First-principles data

a 2-atom Al cluster on bare rutile TiO2(110), lowest form found, unreacted with the surface by HSE06+D3(BJ)//r²SCAN+rVV10 (remark: the same calculation in r2SCAN+rVV10 missed its lab check; an atom lies within the surface; the lowest form lies wholly beneath the top layer; depends on the slab's thickness) => mean adsorption energy per atom relative to free atoms (positive = exothermic) 5.18 eV
fifth intermediate in the aqueous cleavage of the Si-N bond of Si(OSiH3)2(NH2)-NHSiH3 (a cluster model of silicon oxynitride) by HF with H3PO4, 3 further explicit waters, etchant at 1 mol/L, its parts already together, associative path; at this point: adduct by B3LYP-D4/C-PCM => Si-N bond distance (bond to the leaving group) 1.940 Å, internuclear separation R(Si–F) of the new bond 1.697 Å, angle between the newly bound group and the leaving group at the reaction center 89 deg